r2SCAN+rVV10 on rev-vdW-DF2 geometries gives an ordered monolayer of the sulfonic acid C8H18O3S (R-SO3H → RSO3* + H*, R = octyl, H* on a surface anion) on bare rutile SnO2(110) (remark: not checked against measurements; sensitive to the slab's thickness; a small difference, which magnifies errors; at one density or more, not every molecule is bonded to the surface) a reaction energy ΔE_r per molecule inserted into the monolayer (from 3.11 to 4.66 molecules/nm², negative if downhill) of -1.8 eV. finite-field PBEsol predicts that those unreacted O-H bonds that were held in place (8 per cell) around the step O-H* + HfCl4 → O-HfCl3* + HCl on alpha-quartz SiO2(0001) carrying 9.7 geminal silanols per square nanometre (in-plane cell area of 1.4 nm²) (remark: not checked against measurements; the product may have lower forms; each bond is taken as a local mode) has a ΣI_IR of their stretches (after the step, E ∥ surface normal) of 28 km/mol. r2SCAN gives Sn (I41/amd, #141) (A5 (β-Sn) structure, shear system (010)[001], other stress components free to relax) a normal strain ε_n across the shear plane at γ = 7.9% of -1.2 %, a normal strain ε_n across the shear plane at γ = 8.8% of -2.2 % and a normal strain ε_n across the shear plane at γ = 10.5% of -2.3 %. r2SCAN molecular dynamics gives one impact of a neutral 25 eV Ar atom on fluorinated m-HfO2(-111) (18.3 F nm⁻²) after 4.6 nm⁻² O → 2 F exchanges (at normal incidence, lateral offsets 0.85 Å from F (2.1 Å down from the top) and 1.61 Å from Hf (2.9 Å down from the top), surface at 0 K, at F_max on the projectile) (remark: the total energy wasn't well conserved; one trajectory, not a mean) a kinetic energy carried by the projectile of 14.21 eV. ωB97X-D3(BJ) predicts that the reactant complex of the gas-phase ligand exchange TaHF4 + AlH3 → TaH2F3 + AlH2F (singlet) has a length of the Ta–F bond that is cleaved in the reaction of 1.87 Å, a tantalum-fluorine bond order from Mayer analysis for the bond that the reaction breaks of 1.07, a length of the Al–H bond that is cleaved in the reaction of 1.72 Å, an aluminum-hydrogen bond order from Mayer analysis for the bond that the reaction breaks of 0.43, a Ta-H internuclear distance for the bond formed in going from reactants to products of 1.93 Å and a MBO of the Ta–H bond that forms in the reaction of 0.49. r2SCAN ΔSCF gives the complex formed by a vacancy on the nitrogen sublattice and a substitutional zinc impurity at the aluminum site in wurtzite AlN (P63mc, #186) (charge +2, atom: Al with 4 N at 1.82 to 2.22 Å and 1 Al at 2.64 Å, 2.6 Å from the defect) (remark: such values missed their lab check, which had only other elements) a ΔE_B(Al 2p) relative to the perfect crystal of 1.39 eV, an initial-state component of the aluminum 2p XPS chemical shift, referenced to the defect-free host of 1.38 eV and a ΔE_B(Al 2p) due to final-state effects (vs. the pristine host) of 0.01 eV. rev-vdW-DF2 predicts that the reaction Rh(MeCp)(chd)* → Rh(MeCp)* + chd* on Rh(111) precovered with 7.6 CO per nm² (1.57 nm² cell, chd: 1,3-cyclohexadiene) (remark: this method missed its lab check on clean surfaces' barriers; the barrier may be too high, as the path starts above the reactants' lowest state) has a forward barrier E_a,fwd, referenced to the adsorbed reactant of 1.25 eV. LC-ωPBE-D3(BJ)/SMD//B3LYP-D4 predicts that the aqueous cleavage of the Si-O bond of Si(OH)2-O in the ring Si(OH)2O(SiH2O)3 (a cluster model of SiO2) by two HF (associative mechanism, 3 additional explicit waters, preformed etchant complex at 1 mol/L) (remark: this method missed its lab check; in ωB97M-V/SMD it lies below a neighboring minimum, so is no barrier from that side) has a G_rel of the 2nd TS (H transfer, 25 °C, reference: reactants at infinite separation) of 30.6 kJ/mol. DLPNO-CCSD(T)/CBS//B3LYP-D4 plus ωB97M-V/SMD solvation with no outer waters predicts that the formation of [Ta(C6H5O3)(OH)4] from [TaO(OH)3(H2O)2] and C6H6O3 in aqueous solution with release of 2 H2O (ligand, in any protonation state: maltolate) (remark: not checked against measurements, and ωB97M-V/SMD's mean absolute error on binding constants is 9.3 log units) has a log10 equilibrium constant (25 °C) of 5.3. r2SCAN gives PtAl2 (Fm-3m) (fluorite-type structure, in compression along [100], other stresses relaxed) (remark: past the first instability in r2SCAN) a stiffness of the softest long-wavelength acoustic mode at 12% compressive strain of -17.6 GPa, a stiffness of the softest long-wavelength acoustic mode at 20% compressive strain of -137.5 GPa and a stiffness of the softest long-wavelength acoustic mode at 30% compressive strain of -153.7 GPa. HSE06 gives O on C's site next to Ti on Si's site in 4H-SiC (P63mc) (in its lowest form at each charge) (remark: not checked against measurements) a shift of the defect formation energy on -1.5% hydrostatic volume change, q = +2, Fermi level pinned at the valence band maximum of 57 meV, a shift of the defect formation energy on +1.5% hydrostatic volume change, q = +2, Fermi level pinned at the valence band maximum of -56 meV, a formation enthalpy change of the defect in charge state +2 with -2% equibiaxial strain in the (001) plane, Fermi energy at the valence-band edge of 400 meV, a formation enthalpy change of the defect in charge state +2 with +2% equibiaxial strain in the (001) plane, Fermi energy at the valence-band edge of -95 meV, an E_form(ε = -1%) − E_form(ε = 0), uniaxial σ ∥ [100], q = +2, E_F = E_V, lowest-energy orientation of 136 meV and an E_form(ε = +1%) − E_form(ε = 0), uniaxial σ ∥ [100], q = +2, E_F = E_V, lowest-energy orientation of -4 meV. LAK on r2SCAN geometries predicts that an O atom (bonded to 1 In and 2 Ga; 2.96 Å from the defect) at interstitial H (charge -1; as H on metal; nearest metals Ga at 1.6 Å, Ga at 2.1 Å, In at 2.9 Å, Ga at 3.0 Å and Ga at 3.0 Å) in amorphous oxide of In and Ga in the atomic ratio 1:5 (remark: such values missed their lab check; a learned potential made the glass; usually not the lowest form at this charge) has a ¹⁷O NMR quadrupolar coupling parameter C_Q of 3.61 MHz. r2SCAN+rVV10 gives a loss peak (mostly the N-H stretch of hydrogen-bonded NH bonded to two Si; the lower in wavenumber of 2 such) in the infrared difference spectrum (after less before, reacting groups only, field normal to the surface, 20 cm-1 line width) of the step N-H* + N-Hf(NH2)3* → (N)2Hf(NH2)2* + NH3 (earlier: HfCl4 binds at N-H and loses Cl as HCl, then NH3 replaces the grafted group's Cl with NH2, releasing HCl (three times)) on β-Si3N4(0001) functionalized with NH2 at 6.0/nm² and NH at 6.0/nm² (in-plane cell area of 1.5 nm²) (remark: not checked against measurements; the product may have lower forms) a decrease in IR intensity per cell (single-line equivalent, matched by peak height) of 41 km/mol. RPBE + harmonic transition-state theory on rescaled r2SCAN geometries and vibrations predicts that P_i diffusion in Ni2Si (Pnma, #62) (P replacing Si at rest, the Si atom expelled, D along [100] (slowest direction)) (remark: not checked against measurements; the lowest interstitial has a host atom off its site, which may take a high barrier to reach; in the undisturbed crystal it would dissolve less, bind to vacancies more strongly and perhaps move faster; the small cell strains the saddle, raising its energy; most of the impurity would be trapped at vacancies, so a measured diffusivity would be lower; reaching this path from the most stable site may cost more) has a log₁₀ D (D in m²/s) at 100 °C of -16.1, a log₁₀ D (D in m²/s) at 400 °C of -11.9, a log₁₀ D (D in m²/s) at 800 °C of -10.0, an Arrhenius activation energy E_a of diffusion at 400 °C of 0.69 eV and a log10 of the diffusion pre-exponential factor D_0 (m²/s) at 400 °C of -6.7. r2SCAN+rVV10 predicts that a free-standing (110) film of 8 cation layers cut from monoclinic (P21/c) Hf0.5Zr0.5O2 (Hf and Zr in alternate planes, with 1 × (3 O replaced by 2 N) on each face per 38 Å² cell) (remark: the same calculation in HSE06 missed its lab check; the k-mesh can miss a band edge) has an ionisation energy I from bulk E_v at the face with higher E_vac of 6.13 eV and an ionization energy from the bulk VBM at the surface with the lower vacuum level of 5.82 eV. r2SCAN+rVV10 + transition-state theory with a kT/h prefactor predicts that an ordinary Si–O bond near the interface between the SiO2 film and the polar surfaces of GaN (1.3 Å into the amorphous SiO2 from interface 1, the Ga face, (0001), of GaN against SiO2, total charge 0, reaction: among the atoms of Si-O + HCl, a step that breaks O-H and forms O-H) (remark: one path at one site in one model; a more direct path may be much lower; not checked against measurements) has a log₁₀ of the forward reaction rate (s⁻¹) including zero-point energy at 125 °C of 1.0, a log₁₀ of the forward reaction rate (s⁻¹) including zero-point energy at 400 °C of 6.1, a decadic logarithm of the ZPVE-corrected rate constant of the reverse reaction in s⁻¹ at 125 °C of -1.6 and a decadic logarithm of the ZPVE-corrected rate constant of the reverse reaction in s⁻¹ at 400 °C of 4.6.